amorphous In-Ga-Zn oxide (In:Ga:Zn = 2:1:1), Ga atom (bonded to 4 O; 3.19 Å from the defect) at interstitial H (charge -1; as a hydroxyl; nearest metals In at 2.5 Å, Zn at 2.5 Å, In at 2.6 Å, In at 2.6 Å and Zn at 2.7 Å) / HSE06 on r2SCAN geometries (remark: such values missed their lab check; a learned potential made the glass; metals trap two of the electrons, and in HSE06 such forms are almost never as stable as charge +1; the sign means little, as η is near 1) / ⁷¹Ga quadrupolar coupling constant C_Q 6.4 MHz
Sn-for-Ti substitution in amorphous TiSi, site-averaged / r2SCAN meta-GGA (remark: not checked against measurements; a learned potential made the glass; other atoms move most in some hops; some hops end in hardly any well; sites were chosen for an easy hop of the host's atom) / E_m into a neighbouring V_Ti 0.31 eV
AlN(0001), with three F for every four top Al atoms, etch step *AlF + *N + HF(g) + H2O(g) → *AlF-F + *N-H + H2O(g) (HF splitting its H-F bond over AlF and N, with H2O as the proton's relay), initial N–Al bond lengths of 1.91, 1.93, 1.94 and 1.95 Å for one N at the site, 1.00 nm² cell / r2SCAN+rVV10 (remark: one edge is a state of the slab's back; the polar slab has an unscreened field) / highest occupied orbital energy of the initial slab on the absolute vacuum scale -8.38 eV / E_LUMO (slab, before reaction, vs. vacuum) -4.91 eV
beta-Si3N4, boron–phosphorus complex (B_Si–P_Si), charge -1, spin 1/2, about C1 symmetry, nucleus: Si with 4 N at 1.72 to 1.74 Å, 3.15 Å from the atom with the most spin / PBEsol on HSE06 geometries (remark: this charge is never the stable one) / Voronoi atomic spin population ρ 0.029 electrons
Ni5Al3 in Cmmm, nickel on the aluminum site, mult. 2, site sym. mmm, cell with a < b / RPBE + dilute-defect thermodynamics with r2SCAN vibrations (remark: not checked against measurements) / log10 of the equilibrium defect concentration per lattice site at 400 °C in the stoichiometric crystal -3.8 / log10 of the equilibrium defect site fraction (per lattice site) at 400 °C, 0.2 at.% Al excess -4.9 / log10 of the equilibrium defect site fraction (per lattice site) at 400 °C, 0.2 at.% Ni excess -2.7
bare (110)-oriented tungsten surface, C atom (in C8H13Pt; bonded to 3 C and Pt) of reacted Pt(MeCp)Me3 (split into C8H13Pt (on W) and CH3 (on W)), coverage = 0.88/nm2 / RPBE ΔSCF on r2SCAN+rVV10 geometries (remark: not checked against measurements; other products may be lower) / core-level C 1s binding-energy shift (relative to C bonded to 3 C and Pt in gaseous Pt(MeCp)Me3, after adding the adsorbate-free surface's work function) -1.26 eV
free-standing (001)-cut slab of Pbca TiO2 (brookite) containing 7 layers of metal atoms, hkl relative to a 9.2 Å × 5.4 Å × 5.1 Å cell, unpassivated / one-shot HSE06 on r2SCAN+rVV10 orbitals and geometries (remark: not checked against measurements; the k-mesh can miss a band edge) / mean ionization potential (IP) of the top and bottom surfaces 8.23 eV
monoclinic HfO2, tin–fluorine complex (Sn_Hf–F_i), charge -3, atom: Sn with 7 O at 2.23 to 2.63 Å and 1 F at 2.52 Å, part of the defect / HSE06 ΔSCF on r2SCAN geometries (remark: such values missed their lab check, which had only other elements) / Sn 3d core-level binding energy shift relative to substitutional Sn on the Hf site in charge state 0 -2.37 eV
Ge, sulfur–oxygen complex (S_Ge–O_i), at the measured lattice, charge 0, atom: O with 2 Ge at 1.77 to 1.81 Å, part of the defect / r2SCAN meta-GGA / O Bader charge q (ground state) -1.20 e
fivefold site on the (100) surface of ScF3, reaction Sc(CO)* + CO(g) → Sc(CO)2* at a top Sc atom (originally bonded to 5 F), 1.62 nm² supercell / RPBE//r2SCAN+rVV10 (remark: not checked against measurements; a state may be metastable) / energy of reaction for ligand uptake 1.45 eV
gas-phase reaction RuCpH(CO)2 → RuCp(CO)2 + H / ωB97M(2)//PBE0-D3(BJ) (remark: not checked against measurements) / bond-breaking enthalpy at 298 K 320.2 kJ/mol
an isolated pair of neutral Ti and Pb atoms, lowest electronic state found, relative to the separate atoms / scalar-relativistic CCSD(T) (remark: not checked against measurements; lacks spin-orbit coupling, which matters here) / energy relative to the separated atoms at R = 1 Å 192.1 eV / energy relative to the separated atoms at R = 1.1 Å 128.5 eV / energy relative to the separated atoms at R = 1.2 Å 86.96 eV / energy relative to the separated atoms at R = 1.3 Å 59.00 eV / energy relative to the separated atoms at R = 1.4 Å 40.08 eV / energy relative to the separated atoms at R = 1.5 Å 26.78 eV
bare (0001)-oriented ruthenium surface, surface Ru atom (bonded to 9 Ru, and to O and C of the adsorbate; level with the adsorbate-free surface's top heavy atom; one of 2 alike) beside intact adsorbed CoCp(CO)2, coverage = 0.99/nm2 / PBEsol ΔSCF on r2SCAN+rVV10 geometries (remark: its lab check passed, but had no case like this; at best metastable, as a reacted form is lower) / BE(Ru 3d5/2) relative to the Fermi edge with single-line experimental calibration 279.92 eV / ruthenium 3d5/2 core-electron binding energy shift (ΔCEBE) from the same level in the substrate -0.08 eV
isolated neutral Se–Sn atom pair, lowest state found, E(AB) − E(A) − E(B) / scalar-relativistic CCSD(T) (remark: not checked against measurements) / energy relative to the separated atoms at R = 1.2 Å 78.12 eV / energy relative to the separated atoms at R = 1.3 Å 50.42 eV / energy relative to the separated atoms at R = 1.4 Å 32.10 eV / energy relative to the separated atoms at R = 1.5 Å 19.67 eV / energy relative to the separated atoms at R = 1.6 Å 11.16 eV / energy relative to the separated atoms at R = 1.8 Å 1.399 eV
N dangling bond (backed by three Al) with O in place of the N near the interface of Al2O3 on Al0.25Ga0.75N(0001), Al2O3/Al0.25Ga0.75N interface 2, nitrogen-polar (000-1) orientation of the Al0.25Ga0.75N, 1.3 Å into the Al0.25Ga0.75N / r2SCAN meta-GGA (remark: one site in one model; the same calculation in HSE06 missed its lab check) / E(+1/0) − E_V, with E_V of Al0.25Ga0.75N 0.17 eV
gas-phase dissociative ionization e⁻ + SeCl(NEtMe) → Se(NEtMe)⁺ + Cl + 2 e⁻ / ωB97M-V//ωB97X-D3(BJ) (remark: not checked against measurements) / reaction threshold energy from thermochemistry at 0 K 10.18 eV